Computed values

We ran r²SCAN on orthorhombic Y2Ru2Zn (Immm) ([010], [100] shear strain component = +3.6%) and found that its DOS within ~0.2 eV of E_F is 0.808 states/eV per atom, its total energy per atom referenced to zero strain is 3.458 meV per atom and its stress in shear is 1.585 GPa.
When trigonal CdSnTeO6 (P312) is calculated with GGA-PBEsol, the electron effective mass is 0.23 m₀.